| crystal | space group | functional | result |
|---|---|---|---|
| Mn₂Li₁₂O₉ | P1, triclinic | r²SCAN+U shifted to the HSE06 gap | refractive index n at 39° from [100] (λ = 589 nm) 1.77; refractive index n at 59° from [100] (λ = 589 nm) 1.82; principal refractive index at 589 nm (axis inclined 37° to c) 1.82 |
| NpURb₂N₄ | P2/m, monoclinic | r2SCAN | magnitude of the U spin magnetic moment with spin-orbit coupling 0.46 μB; magnitude of the Np spin magnetic moment with spin-orbit coupling 2.12 μB; total spin moment M_spin with spin–orbit coupling (SOC) 2.77 μB per formula unit |
| CoCuRbCl₄ | P2₁/m, monoclinic | HSE06 | calculated band-gap energy 3.30 eV |
| Ca2Au4Ga3Al | P-4m2 | r2SCAN | (ρλ)_max (worst transport axis) 39.9 ×10⁻¹⁶ Ω m² |
| ZnAuCuSc | F4̄3m, cubic | r2SCAN | plasma frequency 5.97 eV; rms band velocity at the Fermi level 6.61 ×10⁵ m/s; figure of merit ρ0λ 9.58 ×10⁻¹⁶ Ω m² |
| InRhCoHf | F4̄3m, cubic | r2SCAN | DOS(EF) (with SOC) 0.29 per eV per atom |
| Na6HF5 | C2/m | r2SCAN | me* along a 1.2 m_0; effective electron mass in the b direction 1.3 m_0; effective electron mass along c* 14 m_0 |
| Ba₂Rb₂CsBr₇ | Imm2, orthorhombic | HSE06 | calculated smallest direct band-gap energy Eg,dir 5.49 eV; calculated band gap including spin-orbit coupling 5.26 eV |
| AgCu₄Sc | F4̄3m, cubic | r2SCAN | interband imaginary permittivity ε″ at 0.5 eV 137; interband imaginary permittivity ε″ at 0.75 eV 40; interband imaginary permittivity ε″ at 1 eV 14; interband imaginary permittivity ε″ at 1.25 eV 12; interband imaginary permittivity ε″ at 1.5 eV 23; interband imaginary permittivity ε″ at 2 eV 19 |
| Pd₃YSr₂Sb₄ | P4̄m2, tetragonal | r²SCAN+rVV10 | average interband ε₂ between 800 and 2500 nm 12 |
| BiRaKTeO₆ | P4/nmm, tetragonal | r²SCAN shifted to the HSE06 gap | long-wavelength index of refraction 2.10; optical dielectric constant 4.41; index of refraction at 589 nm 2.18; zero-frequency electronic birefringence Δn(0) 0.013; birefringence (λ = 589 nm) 0.016; photon energy at which the direct absorption coefficient reaches 1 μm⁻¹ 3.81 eV |
| C₆H₈CaO₇ | C2/m, monoclinic | r²SCAN+rVV10 | CBM effective mass 6.00 m_0 |
| AmCoCu₂Ba₂O₇ | Pmm2, orthorhombic | r²SCAN+U | enthalpy of formation -2.08 eV per atom |
| AuIrZr₆ | I4/mmm, tetragonal | r2SCAN | electronic DOS at the Fermi energy 0.69 per eV per atom |
| Bi₂PdMg₈ | C2/m, monoclinic | r2SCAN | unscreened free-electron (Drude) plasma energy 3.81 eV; minimum unscreened ħω_p over polarizations 2.78 eV; first (lowest) plasmon energy 11.95 eV; negative of the ratio of the real to the imaginary part of the permittivity at 633 nm 0.03; absorptance averaged over the solar spectrum in the opaque limit 39 %; T_lum (film thickness 10 nm) 20 % |
| NaMoO₅P | C2/c, monoclinic | r²SCAN+U | c-axis hole effective mass 0.14 m_0 |